Simulation summary

Formula; Case; Theory; Remark; Optical (vertical) defect level for charge 0 → +1, referenced to the valence band edge of InP [eV]; Energy gained by relaxing the defect in charge state +1 from the geometry of charge state 0 [eV]; 1D configuration coordinate offset ΔQ, charge states +1/0 [amu^½ Å]
In_P near the Al2O3/InP(001) interface with In termination of the InP; 1.1 Å into the InP from interface 2, the lower cation-terminated (001) face of InP against Al2O3, at a site bonded to 4 In; HSE; "one site in one model; a metastable level; includes a wider rearrangement of the stack; this method missed its lab check; includes rebonding"; 0.27; 0.54; 22.8